Computed values

With BEEF-vdW, we obtain for a gallium substitutional on cobalt in Fe2Co [P-3m1, #164] (on 1 of 9 sublattice sites) (remark: doubtful: it includes the strain energy of another functional's geometry) a substitution energy E_sub of -0.29 eV.

With SCAN+rVV10, we obtain for Ta substituting for Hf (6-fold site) in Hf10VSnSb4 [C2] (1 in 20) (remark: doubtful: it includes the strain energy of another functional's geometry) a substitution energy E_sub of 0.45 eV.

Calculations on an antimony substitutional on silicon in Pd3Ni3GeSi2 [P31m, #157] (on 1 of 6 sublattice sites) with DFT-PBEsol yield a substitution energy E_sub of 1.17 eV.

With DFT (r2SCAN), we obtain for Zn substituting for Cd in CdSnAsSb [Cc] (1 in 8) a substitution energy E_sub of -0.05 eV.